Calculated properties

optB88-vdW predicts that Rb₃ClBr₂ in Immm, no. 71 has a mean atomic volume of 39.2 Å^3/atom.